Calculated properties

compound; space group; theory; real permittivity ε′ at 633 nm; imaginary part of the relative permittivity at 633 nm
Y4Pd3Ga; Pmm2; r2SCAN; -3.8; 14
TiRhPtCu; F-43m; r2SCAN; 11; 18
Zr3Ir2In3; #189; r2SCAN; 1.7; 27
Cu2CoTe3; C2/m; r2SCAN; 0.78; 14